Mn3Os13 [Amm2], double counting: fixed, bands: pbesol, kelvin: 600 by PBEsol+DMFT at 600 K with a fixed double counting → relative change in resistivity for a tenfold reduction in the assumed scattering rate 42 %, thermoelectric power factor S²σ of the paramagnetic phase at 600 K from DMFT 1.8 μW/(cm K²), paramagnetic-state electron thermal conductivity at 600 K from dynamical mean-field theory 66.6 W/(m K)
Sc6Ru5Ag [P-3m1, trigonal] by r2SCAN meta-GGA → V/N 16.8 Å³/atom